Simulation summary

We ran r²SCAN on the palladium hafnium oxide Pd₆HfO₈ (Fm3̄m) and found that its bulk modulus is 171 GPa. We ran r²SCAN on MgHgSi (F-43m) and found that its bulk modulus is 61 GPa.